DFT results

hydroxylated α-Al2O3(0001), with 15.3 bridging OH per nm², ordered monolayer of the aminosilane C14H16F17NSi (O-H* + R-SiMe2(NMe2) → O-SiMe2R* + HNMe2, R = 1H,1H,2H,2H-perfluorodecyl), 2.56 molecules per nm², 2 per cell | r2SCAN+rVV10 on rev-vdW-DF2 geometries (remark: this kind of calculation missed its lab check; such changes were mostly too negative) | change in work function after coating, taken as the vacuum-level step with band bending neglected: 1.24 eV
pristine (100) facet of Cu, ordered monolayer of the phosphonic acid C12H11O3P (R-PO(OH)2 → RPO3H* + ½ H2, R = biphenyl-4-yl), molecules packed at 3.94 per nm², 2 to a cell | rev-vdW-DF2 (remark: this kind of calculation missed its lab check; such changes were mostly too negative) | work function change upon coating: -1.72 eV
bare monoclinic HfO2(001) substrate, ordered monolayer of the carboxylic acid C3H6O2 (R-COOH → RCOO* + H*, R = ethyl, H* on a surface anion), molecules packed at 3.79 per nm², 1 to a cell | r2SCAN+rVV10 on rev-vdW-DF2 geometries (remark: this kind of calculation missed its lab check; such changes were mostly too negative; includes a rearrangement of the surface) | change in work function after coating, taken as the vacuum-level step with band bending neglected: -1.98 eV
clean (101) facet of anatase-phase TiO2, ordered monolayer of the sulfonic acid C4H10O3S (R-SO3H → RSO3* + H*, R = butyl, H* on a surface anion), molecules packed at 5.17 per nm², 2 to a cell | BEEF-vdW on rev-vdW-DF2 geometries (remark: this kind of calculation missed its lab check; such changes were mostly too negative) | change in work function after coating, taken as the vacuum-level step with band bending neglected: -0.81 eV
pristine (110) facet of Mo, ordered monolayer of the phosphonic acid C18H39O3P (R-PO(OH)2 → RPO3H* + ½ H2, R = octadecyl), molecules packed at 4.09 per nm², 2 to a cell | BEEF-vdW on rev-vdW-DF2 geometries (remark: this kind of calculation missed its lab check; such changes were mostly too negative) | work function change upon coating: -1.85 eV
bare W(110), ordered monolayer of the thiol C8H18S (R-SH → RS* + ½ H2, R = octyl), 3.54 molecules per nm², 1 per cell | r2SCAN+rVV10 on rev-vdW-DF2 geometries (remark: this kind of calculation missed its lab check; such changes were mostly too negative) | work function change upon coating: -2.26 eV